Calculated properties

When PdSiS3(0 0 1) surface (C2/m) (terminated by S over Si, from the bulk band edges) is calculated with HSE06, the electron affinity is 4.5 eV.
We ran r2SCAN on migration of the vanadium interstitial in zinc-blende boron arsenide (charge state +1, unpaired electrons: 2) and found that its Em (3D) is 2.56 eV.
When a C–vacancy defect pair (C_Ga–V_Ga) in wurtzite gallium nitride is calculated with HSE06, the charge-state transition level (1-/2-) referenced to the VBM is 1.97 eV and the charge-state transition level (1-/2-) under the CBM is 1.22 eV.
When double perovskite WMnCa2O6(0 1 0) surface (terminated by O over O) is calculated with r2SCAN+U, the μ_loc (topmost Mn atoms) is 3.97 μ_B.
When F at the Te position (F_Te) in MoTe2 (molybdenum ditelluride) (P-6m2) (2h site at (1/3, 2/3, 0.08)) is calculated with r2SCAN+rVV10 with HSE06 band edges, the charge-state transition level (1+/0) referenced to the VBM is 0.72 eV and the charge-state transition level (1+/0) under the CBM is 0.56 eV.
When O at the P position (O_P) in GaCdPS (R3m) is calculated with HSE06, the charge-state transition level (1+/1-) referenced to the VBM is 1.59 eV and the charge-state transition level (1+/1-) under the CBM is 0.54 eV.
We ran r2SCAN on the (0 1 0) face of LaP5 (lanthanum pentaphosphide) (P2_1/m) (terminated by P over a half layer of P, a half layer of P, P and La2P2, from the bulk band edges) and found that its IP is 4.6 eV.
When In6PtSr(0 0 1) surface (P4/mmm) (terminated by a half layer of Sr over In) is calculated with r2SCAN, the surface energy per unit area is 0.6 J m⁻².
When Se vacancy in Mg4TeSe3 (R3m) (site 3a at 0 0 0.55) is calculated with DD-RSH-CAM (remark: further charges may be stable), the charge-state transition level (2+/0) referenced to the VBM is 1.73 eV, the charge-state transition level (2+/0) under the CBM is 1.50 eV, the charge-state transition level (0/1-) referenced to the VBM is 3.08 eV and the charge-state transition level (0/1-) under the CBM is 0.15 eV.
When monoclinic strontium aluminate(1 0 0) surface (terminated by O over 2 O, from the bulk band edges) is calculated with r2SCAN, the electron affinity is 1.7 eV.
We ran HSE06 on an Y self-interstitial (Y_i) in orthorhombic yttrium fluoride and found that its ZPL position for hole capture by a center of charge +2 is 7.01 eV, its relaxation energy for hole capture in charge state +2 is 1.87 eV, its mean phonon energy Eph for capture of a hole by the +2 charge state is 42 meV, its S (Huang–Rhys, lower bound) for h⁺ capture at q = +2 is 44.2, its classical barrier for nonradiative hole capture in charge state +2 is 3.53 eV and its emission peak energy for radiative hole capture in charge state +2 is 5.14 eV.
We ran HSE06 on a Sc–H defect pair (Sc_Hf–H_i) in HfZrO4 (HZO) (Pc) (long-range-ordered alloy) (remark: the host may rearrange around Sc_Hf(+1)) and found that its association energy for Fermi level at the host's own trapped hole's level (positive means attraction) is 0.07 eV.